Simulation summary

With r²SCAN+rVV10, we obtain for a shorted capacitor of polar (Pca21) ZrO2 (001) between Ti-ended TiN(111) electrodes (8 cation planes thick, rock-salt TiN strained to fit the film, abrupt single-domain model, polarization counted from cubic fluorite, with 1/2 O removed and 1/2 F added for each outermost cation at its top interface, at the top electrode) (remark: this method missed its lab check; a band edge is near the Fermi level in r2SCAN+rVV10, so carriers may spill into the film; includes any change in the interface's bonding) an effective screening length of the metal–ferroelectric interface of 0.008 angstrom.